Computed values

- (110) surface of ZnF2, ligand transfer F* + AlCl2(CH3) → Cl* + AlFCl(CH3), which hands Cl to a top Zn atom (originally bonded to 5 F), 1.65 nm² cell: r2SCAN+rVV10 length of the new Cl-Zn bond in the product 2.53 Å